DFT results

Compound  Symmetry  System  Method  Remark  ω$_{max}$(Γ) [cm⁻¹]
Cd$_3$Hg$_3$Se$_2$Te$_4$  Cm  +2.4% uniaxial strain along [010]  r2SCAN meta-GGA  without LO-TO splitting  172